{"compound": "HfRu", "system": "(110)-oriented slab, roughly 9 Å in thickness, outermost Hf sites occupied by Ti", "method": "PBE+SOC", "work function Φ [eV]": 4.04}
{"compound": "TiW", "space_group": "Cmmm", "system": "(100) surface, 4.7 Å film", "method": "DFT-PBE", "work function Φ [eV]": 3.46}
{"compound": "NiCu2Al", "space_group": "F-43m", "system": "(110) surface, 10.1 Å film", "method": "DFT-PBEsol", "work function Φ [eV]": 4.91}
{"compound": "AgSe", "system": "(110) film, about 10 Å thick, with Te for the outermost Se", "method": "optB88-vdW", "work function Φ [eV]": 5.58}